compound	space group	case	method	remark	result
RuFe	Cmmm	-	r2SCAN	-	net magnetization 2.0 μB/atom
MoSe2	-	sheet	PET-MAD-S 1.6 (machine-learned potential)	without LO-TO splitting	ω_max(Γ) 313 cm^-1
Zr2N2S	P63/mmc	-	PBE+SOC	-	m_e* 0.43 mₑ
PdNi6AuIn4	Pmm2	-	PBE	-	atomic volume 17 A^3/atom
WC-type NbN	P-6m2	-	RPBE	without LO-TO splitting	ω_max(Γ) 505 cm^-1
BiSi2NbO8	I-4m2	-	PBEsol	-	directionally averaged hole effective mass (harmonic mean) 0.544 mₑ
Zr2PtNiSn2	R3m	-1.5% uniaxial strain along [1-100]	PBE	-	length of lattice vector c 21.87 Å; crystal density 9.054 g/cm3; ⟨d_NN⟩ 2.669 Å; minimum first-shell coordination distance d_min of Ni 2.649 Å; longest Ni–X distance (X = first-shell neighbor) 2.711 Å; mean transverse normal strain 0.432 %
GeSnSTe	R3m	-	r2SCAN	-	calculated direct band gap 0.550 eV
CsCl-type FeRh	-	-	CHGNet 0.3.0 (machine-learned potential)	without LO-TO splitting	ω_max(Γ) 105 cm^-1
AlB2N3	C2/m	-	rVV10	-	m_e* 0.49 mₑ
GeSiC2	R3m	at 4.5 GPa	PBE+D3(BJ)	-	atomic volume 11 A^3/atom
Pt3GeSi	Cmcm	-3% biaxial strain in the (001) plane, other dimensions held	r2SCAN	-	⟨d_NN⟩ 2.478 Å; minimum first-shell coordination distance d_min of Ge 2.489 Å; longest Ge–X distance (X = first-shell neighbor) 2.547 Å